At the r2SCAN level, Co1 Mn1 P6 [C2/m, #12] shows a states at the Fermi level of 0.30 per eV per atom.

According to r2SCAN, Ag1 Hf1 Nb1 [P4/nmm, #129] has a states at the Fermi level of 0.78 per eV per atom.